crystal & symmetry & system & method & computed band gap E$_{g}$ [eV] \\
\hline
Fe4ZnGa3 & R-3m & -1.6% uniaxial strain along [1-100] & hybrid DFT (HSE06) & 0.0 \\
AgNaO$_{2}$ & Cmcm, orthorhombic & - & r2SCAN0 & 3.0 \\